Relaxed structures from a DFT study of a 6-layer stack of WSe2 in AbA BcB CaC AbA CaC BcB stacking; sites lettered from the bottom, anions in capitals

They can include metastable forms, forms that only their symmetry keeps from distorting, and reference structures, such as a clean host or a free molecule. Many lattices were held, and may come from another functional.

A free-standing sheet (12 Se and 6 W atoms), relaxed in r2SCAN+rVV10:
18
Lattice="2.8606 -1.6516 0 2.8606 1.6516 0 0 0 51" pbc="T T F"
Se 0 0 7.32
W 1.907 0 8.987
Se 0 0 10.655
Se 1.907 0 13.931
W 3.814 0 15.598
Se 1.907 0 17.266
Se 3.814 0 20.532
W 0 0 22.199
Se 3.814 0 23.868
Se 0 0 27.133
W 1.907 0 28.801
Se 0 0 30.468
Se 3.814 0 33.734
W 0 0 35.403
Se 3.814 0 37.069
Se 1.907 0 40.344
W 3.814 0 42.012
Se 1.907 0 43.679

A free-standing sheet (12 Se and 6 W atoms), relaxed in rev-vdW-DF2:
18
Lattice="2.857 -1.6495 0 2.857 1.6495 0 0 0 51" pbc="T T F"
Se 0 0 7.415
W 1.905 0 9.101
Se 0 0 10.789
Se 1.905 0 13.973
W 3.809 0 15.66
Se 1.905 0 17.349
Se 3.809 0 20.533
W 0 0 22.22
Se 3.809 0 23.909
Se 0 0 27.093
W 1.905 0 28.78
Se 0 0 30.468
Se 3.809 0 33.651
W 0 0 35.34
Se 3.809 0 37.027
Se 1.905 0 40.21
W 3.809 0 41.899
Se 1.905 0 43.585

A free-standing sheet (12 Se and 6 W atoms), relaxed in optB86b-vdW:
18
Lattice="2.855 -1.6483 0 2.855 1.6483 0 0 0 51" pbc="T T F"
Se 0 0 7.377
W 1.903 0 9.064
Se 0 0 10.753
Se 1.903 0 13.95
W 3.807 0 15.637
Se 1.903 0 17.327
Se 3.807 0 20.524
W 0 0 22.212
Se 3.807 0 23.902
Se 0 0 27.099
W 1.903 0 28.788
Se 0 0 30.476
Se 3.807 0 33.673
W 0 0 35.362
Se 3.807 0 37.05
Se 1.903 0 40.247
W 3.807 0 41.936
Se 1.903 0 43.623

A free-standing sheet (12 Se and 6 W atoms), relaxed in LDA:
18
Lattice="2.8167 -1.6262 0 2.8167 1.6262 0 0 0 51" pbc="T T F"
Se 0 0 7.759
W 1.878 0 9.429
Se 0 0 11.102
Se 1.878 0 14.179
W 3.756 0 15.85
Se 1.878 0 17.524
Se 3.756 0 20.611
W 0 0 22.282
Se 3.756 0 23.956
Se 0 0 27.044
W 1.878 0 28.717
Se 0 0 30.389
Se 3.756 0 33.476
W 0 0 35.15
Se 3.756 0 36.821
Se 1.878 0 39.898
W 3.756 0 41.572
Se 1.878 0 43.242
